tetragonal MoSi2 (#139), Mg on Mo's site at the stacking fault on (110), with a shift of 1/4[1-11]
functional: PBEsol on r2SCAN geometries
remark: not checked against measurements
segregation energy at the site closest to the fault plane (negative = bound): 0.250 eV
segregation energy at the lowest-energy site near the fault (negative = bound): -0.136 eV

180° ferroelectric domain wall lying in the (10-10) plane of wurtzite Al0.926Y0.037B0.037N, the zigzag inversion boundary IDB*, one random arrangement of 216 sites
functional: HSE06 on r2SCAN+rVV10 geometries
remark: not checked against measurements
domain-wall energy: 223 mJ/m²
mean barrier for uniform one-step translation of the domain wall without kinks or nuclei: 519 mJ/m²

reaction 1/2 [IrCl3]2(g) + 3/2 H2(g) → Ir(s) + 3 HCl(g)
functional: r2SCAN+rVV10//rev-vdW-DF2
remark: this method missed its lab check, putting depositions too far uphill
reaction energy without zero-point or thermal corrections: -2.02 eV
free energy of reaction, ΔGr, at 200 °C and a partial pressure of 1 bar for each gas: -2.71 eV
free energy of reaction, ΔGr, at 300 °C and a partial pressure of 1 bar for each gas: -2.85 eV
free energy of reaction, ΔGr, at 400 °C and a partial pressure of 1 bar for each gas: -2.99 eV

HfF4 (100), reaction Hf(Me2amd)* + F* + H(Me2amd)(g) → Hf(Me2amd)2* + HF(g) (Me2amd = N,N'-dimethylacetamidinate) at a top Hf atom (originally bonded to 6 F), 1.52 nm² cell
functional: rev-vdW-DF2//r2SCAN+rVV10
remark: not checked against measurements; a state may be metastable
reaction energy of ligand uptake: 0.40 eV

SiH3F* dissociation to SiH3* + F* on Si-terminated IrSi(011) (cell axes ordered b < a < c)
functional: harmonic transition-state theory on r2SCAN+rVV10//rev-vdW-DF2
remark: the same calculation in rev-vdW-DF2 missed its lab check on barriers; it probably has a faster way to split
log10 k_fwd (s⁻¹) at 200 °C: 8.0
log10 k_fwd (s⁻¹) at 300 °C: 8.7
log10 k_fwd (s⁻¹) at 400 °C: 9.2
300 °C reverse rate constant per site at unit coverages, log10(k/s⁻¹): -7.1
log10 of the reactive uptake coefficient per gas-surface collision at T = 300 °C: -3.2

CH3CCH* decomposition to CH3CC* + H* over Mo/N-terminated β-Mo2N(001)
functional: harmonic transition-state theory on optB88-vdW//rev-vdW-DF2
remark: the same calculation in rev-vdW-DF2 missed its lab check on barriers
log10 k_fwd (s⁻¹) at 200 °C: 9.8
log10 k_fwd (s⁻¹) at 300 °C: 10.5
log10 k_fwd (s⁻¹) at 400 °C: 11.0
300 °C reverse rate constant per site at unit coverages, log10(k/s⁻¹): 8.2
log10 of the reactive uptake coefficient per gas-surface collision at T = 300 °C: 0.0

hexagonal SnHgSr (#186), r2SCAN structure
functional: HSE06
remark: its Fermi surface is small, so slight doping could change this greatly
a-axis ρ₀λ figure of merit in the constant-mean-free-path approximation: 158 ×10⁻¹⁶ Ω m²
c-axis ρ₀λ figure of merit in the constant-mean-free-path approximation: 251 ×10⁻¹⁶ Ω m²
constant-mean-free-path ρλ (harmonic mean over the three principal axes): 181 ×10⁻¹⁶ Ω m²

electron-impact cracking of Ir(SiH3)(CO) gas to Ir(CO)⁺ + SiH3 + 2e⁻
functional: CCSD(T)//ωB97X-D3(BJ)
remark: not checked against measurements; includes a large, rough spin-orbit shift
thermodynamic threshold energy at 0 K: 11.60 eV